[GGA-PBEsol] Cu2NI (C2): volume = 19 A^3/atom
[PET-OMat-S (machine-learned potential)] FePt3Ni2 (Pmmm), +1% biaxial strain in the (001) plane: elastic strain energy = 3.016 meV/atom, mean in-plane stress σ_∥ (positive = tensile) = 3.537 GPa
[GGA-PBEsol] Hf3SnO8 (P-4m2), at 6 GPa: directionally averaged hole effective mass (harmonic mean) = 1.467 m0
[r²SCAN] Si3C (P-4m2), +3.6% biaxial strain in the (001) plane, other dimensions held: average DOS within approximately ±0.2 eV of the Fermi level = 0.051 states/eV per atom, elastic strain energy = 33.42 meV/atom, mean in-plane stress σ_∥ (positive = tensile) = 9.523 GPa
[GGA-PBE] Pb2SbNbO6 (Amm2): volume = 19 A^3/atom
[rigid-ion Morse (force field)] Sr3ZrTi2O9 (P-3m1), +3% uniaxial strain along [0001]: elastic strain energy = 8.899 meV/atom, uniaxial normal stress (compression negative) = 7.402 GPa
[GGA-PBE] Li4Sr (P63/mmc), +1.2% uniaxial strain along [0001]: average DOS within approximately ±0.4 eV of the Fermi level = 0.640 states/eV per atom, elastic strain energy = 0.266 meV/atom, uniaxial normal stress (compression negative) = 0.166 GPa
[GGA-PBE] spinel MgGa2O4, -2% biaxial strain in the (001) plane: mass per unit volume = 5.087 g/cm3, nearest-neighbor distance averaged over all atoms = 1.985 Å, smallest first-neighbour distance of gallium = 2.002 Å, maximum first-shell bond length around gallium = 2.048 Å, ε_⊥ (normal to the (001) plane) = 2.383 % [expt.: unstrained MgGa2O4 (spinel, Fd-3m): density = 5.317 g/cm³ (single crystal, X-ray density)]